| Crystal | Space group | System | Method | Density of states within about 0.2 eV of the Fermi level [states/eV per atom] | Spin polarisation near the Fermi level [%] | Largest spin moment on one atom [μB] | Energy relative to the unstrained cell [meV/atom] | Mean in-plane stress, positive in tension [GPa] |
|---|---|---|---|---|---|---|---|---|
| trigonal ZrTiBr3Cl3 | P31m | ε_biax = +1% in the (0001) plane | vdW-DF-C09 | 0.496 | 77.79 | 0.341 | 0.770 | 0.455 |